First-principles data

## Ag at the coincidence-site interface formed by Ru(0001) and 3C-SiC(111) with Si termination, ground-state solute site, one solute per 0.76 nm² of interface, lattice-matched at 4:3 surface cells with a 30° twist, SiC strained by 1.4% and 1.4%
r²SCAN results
remark: an idealized interface, with no sites tried inside the SiC
shortest Ag-Si distance from the solute: 2.43 Å
shortest Ag-Ru distance from the solute: 2.74 Å
shortest Ag-C distance from the solute: 3.23 Å
Bader charge of the Ag solute: -0.26 e
Hirshfeld magnetic moment of the Ag solute: 0.00 μB
Voronoi volume of the Ag solute: 15.1 Å³